Computed values

crystal & space group & system & theory & remark & result \\
\hline
MoGeSi & Cmcm & (010) face & DFT (r2SCAN) & on (010), next to Ge and Si & dissociative adsorption barrier of gas-phase H$_{2}$ (r2SCAN) 0.57 eV; TS energy for H$_{2}$ bond scission calculated with the r2SCAN meta-GGA 0.57 eV; dissociative chemisorption energy of H$_{2}$ with fragments on neighbouring sites at the r²SCAN level -0.57 eV \\
NiTh$_{2}$N$_{3}$ (nickel thorium nitride) & Immm & (001) face & DFT (r2SCAN) & on (001), next to N and Th & dissociative adsorption barrier of gas-phase H$_{2}$ (r2SCAN) 0.15 eV; TS energy for H$_{2}$ bond scission calculated with the r2SCAN meta-GGA 0.15 eV; dissociative chemisorption energy of H$_{2}$ with fragments on neighbouring sites at the r²SCAN level -0.35 eV \\
Li$_{4}$MgO$_{3}$ (lithium magnesium oxide) & P2/c & (21$\bar{2}$) face & DFT (r2SCAN) & on (21−2), nearest to Li and O & dissociative adsorption barrier of gas-phase H$_{2}$ (r2SCAN) 0.19 eV; kinetic barrier to dissociation of surface-bound H$_{2}$ with the r2SCAN meta-GGA 0.25 eV; TS energy for H$_{2}$ bond scission calculated with the r2SCAN meta-GGA 0.19 eV \\
In$_{24}$Ra$_{27}$RbOSe$_{19}$ & Cm & (001) face & DFT (r2SCAN) & on the Ra2Se side of (001), nearest to O and Ra & dissociative adsorption barrier of gas-phase H$_{2}$ (r2SCAN) 0.05 eV; kinetic barrier to dissociation of surface-bound H$_{2}$ with the r2SCAN meta-GGA 0.14 eV; TS energy for H$_{2}$ bond scission calculated with the r2SCAN meta-GGA 0.05 eV \\
ordered ZrGe$_{0.5}$Si$_{0.5}$Se & P2$_{1}$/m & (001) face & DFT (r2SCAN) & on (001), nearest to Se and Zr & dissociative adsorption barrier of gas-phase H$_{2}$ (r2SCAN) 1.91 eV; dissociative chemisorption energy of H$_{2}$ with fragments on neighbouring sites at the r²SCAN level 1.68 eV; TS energy for H$_{2}$ bond scission calculated with the r2SCAN meta-GGA 1.91 eV \\
In$_{2}$Mo$_{5}$O$_{10}$ (indium molybdenum oxide) & P$\bar{1}$ & (001) face & DFT (r2SCAN) & on (001), next to In and O & dissociative adsorption barrier of gas-phase H$_{2}$ (r2SCAN) 1.63 eV; kinetic barrier to dissociation of surface-bound H$_{2}$ with the r2SCAN meta-GGA 1.71 eV; TS energy for H$_{2}$ bond scission calculated with the r2SCAN meta-GGA 1.63 eV \\
CaPdTe & F-43m & (100) surface & DFT (r2SCAN) & on (100), with the saddle 0.09 eV below the gas & dissociative adsorption barrier of gas-phase H$_{2}$ (r2SCAN) 0 eV \\
Zn$_{4}$NiS$_{5}$ (zinc nickel sulfide) & I$\bar{4}$ & (210) face & DFT (r2SCAN) & on (210), next to Ni and S & dissociative adsorption barrier of gas-phase H$_{2}$ (r2SCAN) 1.16 eV; kinetic barrier to dissociation of surface-bound H$_{2}$ with the r2SCAN meta-GGA 1.22 eV; TS energy for H$_{2}$ bond scission calculated with the r2SCAN meta-GGA 1.16 eV; dissociative chemisorption energy of H$_{2}$ with fragments on neighbouring sites at the r²SCAN level 0.85 eV \\
Pd$_{6}$Ge$_{2}$Bi & P$\bar{6}$2m & (11$\bar{2}$2) face & DFT (r2SCAN) & on the PdGe side of (11−22), with the saddle 0.22 eV below the gas & dissociative adsorption barrier of gas-phase H$_{2}$ (r2SCAN) 0 eV \\
Zr$_{6}$Hg$_{6}$C$_{5}$ (zirconium mercury carbide) & P$\bar{3}$m1 & (0001) face & DFT (r2SCAN) & on (0001), next to Hg & dissociative adsorption barrier of gas-phase H$_{2}$ (r2SCAN) 1.78 eV; dissociative chemisorption energy of H$_{2}$ with fragments on neighbouring sites at the r²SCAN level 1.42 eV; TS energy for H$_{2}$ bond scission calculated with the r2SCAN meta-GGA 1.78 eV \\
MgNiTe (magnesium nickel telluride) & F$\bar{4}$3m & (110) face & the study of a molecule's splitting in DFT (r²SCAN, on a path from the gas that only a learned potential relaxed) & on (110) & dissociative adsorption barrier of gas-phase H$_{2}$ (r2SCAN) 0 eV \\
Y$_{5}$Tl$_{2}$B$_{8}$ (yttrium thallium boride) & R$\bar{3}$m & (0001) face & DFT (r2SCAN) & on the Y side of (0001), nearest to Y & dissociative adsorption barrier of gas-phase H$_{2}$ (r2SCAN) 0.17 eV; TS energy for H$_{2}$ bond scission calculated with the r2SCAN meta-GGA 0.17 eV \\
SnGe7 & P-43m & (100) surface & DFT (r2SCAN) & on the Ge side of (100), next to Ge & dissociative adsorption barrier of gas-phase H$_{2}$ (r2SCAN) 0.56 eV; dissociative chemisorption energy of H$_{2}$ with fragments on neighbouring sites at the r²SCAN level -1.19 eV; TS energy for H$_{2}$ bond scission calculated with the r2SCAN meta-GGA 0.56 eV \\
Ba3Pb2O3 & I4/mmm & (001) surface & DFT (r2SCAN) & on the BaO side of (001), next to Ba and O & dissociative adsorption barrier of gas-phase H$_{2}$ (r2SCAN) 0.07 eV; kinetic barrier to dissociation of surface-bound H$_{2}$ with the r2SCAN meta-GGA 0.16 eV; TS energy for H$_{2}$ bond scission calculated with the r2SCAN meta-GGA 0.07 eV; dissociative chemisorption energy of H$_{2}$ with fragments on neighbouring sites at the r²SCAN level -0.01 eV \\
Zr$_{2}$AlSiSe$_{2}$ & P$\bar{4}$m2 & (001) face & DFT (r2SCAN) & on (001), nearest to Se and Zr & dissociative adsorption barrier of gas-phase H$_{2}$ (r2SCAN) 1.94 eV; TS energy for H$_{2}$ bond scission calculated with the r2SCAN meta-GGA 1.94 eV; dissociative chemisorption energy of H$_{2}$ with fragments on neighbouring sites at the r²SCAN level 1.67 eV \\
BaIr$_{3}$O$_{6}$ (barium iridium oxide) & Cmcm & (001) face & DFT (r2SCAN) & on (001), next to Ba and O & dissociative adsorption barrier of gas-phase H$_{2}$ (r2SCAN) 0.59 eV; kinetic barrier to dissociation of surface-bound H$_{2}$ with the r2SCAN meta-GGA 0.75 eV; TS energy for H$_{2}$ bond scission calculated with the r2SCAN meta-GGA 0.59 eV \\
MgMnSc$_{4}$S$_{8}$ (magnesium manganese scandium sulfide) & F$\bar{4}$3m & (110) face & DFT (r2SCAN) & on (110), next to Mn and S & dissociative adsorption barrier of gas-phase H$_{2}$ (r2SCAN) 1.52 eV; kinetic barrier to dissociation of surface-bound H$_{2}$ with the r2SCAN meta-GGA 1.69 eV; TS energy for H$_{2}$ bond scission calculated with the r2SCAN meta-GGA 1.52 eV \\
Th$_{3}$SrCN$_{3}$ & R3m & (01$\bar{1}$8) face & DFT (r2SCAN) & on the first side of (01−18), next to Th & dissociative adsorption barrier of gas-phase H$_{2}$ (r2SCAN) 0.02 eV; TS energy for H$_{2}$ bond scission calculated with the r2SCAN meta-GGA 0.02 eV \\
ScNaSiO$_{4}$ & Pnma & (010) face & DFT (r2SCAN) & on (010), next to Na, O and Sc & dissociative adsorption barrier of gas-phase H$_{2}$ (r2SCAN) 0.2 eV; kinetic barrier to dissociation of surface-bound H$_{2}$ with the r2SCAN meta-GGA 0.35 eV; TS energy for H$_{2}$ bond scission calculated with the r2SCAN meta-GGA 0.20 eV; dissociative chemisorption energy of H$_{2}$ with fragments on neighbouring sites at the r²SCAN level 0.07 eV \\
intermetallic Sc$_{4}$Ir$_{3}$Cd$_{2}$ & I4/mmm & (001) face & DFT (r2SCAN) & on (001), nearest to Cd & dissociative adsorption barrier of gas-phase H$_{2}$ (r2SCAN) 1.29 eV; TS energy for H$_{2}$ bond scission calculated with the r2SCAN meta-GGA 1.29 eV; dissociative chemisorption energy of H$_{2}$ with fragments on neighbouring sites at the r²SCAN level 0.48 eV \\
CoNiZnGa5 & Pmn21 & (111) surface & DFT (r2SCAN) & on the CoGa2 side of (111), with the saddle 0.81 eV below the gas & dissociative adsorption barrier of gas-phase H$_{2}$ (r2SCAN) 0 eV \\
Zr$_{2}$Si$_{3}$S & Cmcm & (010) face & DFT (r2SCAN) & on (010), next to S and Zr & dissociative adsorption barrier of gas-phase H$_{2}$ (r2SCAN) 1.67 eV; TS energy for H$_{2}$ bond scission calculated with the r2SCAN meta-GGA 1.67 eV; dissociative chemisorption energy of H$_{2}$ with fragments on neighbouring sites at the r²SCAN level 1.44 eV \\
Th$_{9}$In$_{2}$As$_{8}$ (thorium indium arsenide) & R$\bar{3}$m & (10$\bar{1}$19) face & DFT (r2SCAN) & on (1 0 −1 19), next to Th & dissociative adsorption barrier of gas-phase H$_{2}$ (r2SCAN) 0.22 eV; kinetic barrier to dissociation of surface-bound H$_{2}$ with the r2SCAN meta-GGA 0.43 eV; TS energy for H$_{2}$ bond scission calculated with the r2SCAN meta-GGA 0.22 eV \\